Computed values

OH-terminated amorphous SiO2 (4.1 OH nm⁻²), reaction O-[C6H15Si]* + Hf(NMe2)4 → O-Hf(NMe2)3* + [C6H15Si]NMe2 (Hf(NMe2)4 = tetrakis(dimethylamido)hafnium) at a full inhibitor layer of butyl(dimethylamino)dimethylsilane (bound by SiMe2(nBu)(NMe2) + H* → SiC6H15* + C2H7N; 2.1 per nm²), 1.45 nm² supercell by HSE06-D3(BJ)//r2SCAN+rVV10 (remark: not checked against measurements; one patch of a glass that a learned potential made; the slab has a lower form) → reaction energy with the products still adsorbed, referenced to the separated reactants 0.69 eV
bare Mo(110), reaction C4H10O3P* → C4H10O2P* + O* at a full inhibitor layer of butylphosphonic acid (bound by BuPO3H2 → PC4H10O3* + ½ H2; 5.9 per nm²), 1.54 nm² cell by RPBE//r2SCAN+rVV10 (remark: r2SCAN+rVV10 missed its lab check on layers' densities and losses; other bonds change too; the products may lie far above their lowest places) → ΔE_rxn to the adsorbed products 0.40 eV